[r²SCAN+rVV10] CuInP2S6-type monolayer of AgBiP2Se6 at the transition state of uniform reversal with its dipole opposite to the polar form's, dipole pointing up, out-of-plane field D/ε0, positive pointing up, clamped ions (remark: not checked against measurements): energy relative to its polar form at 2 V/nm = 4.99 meV per 10-atom cell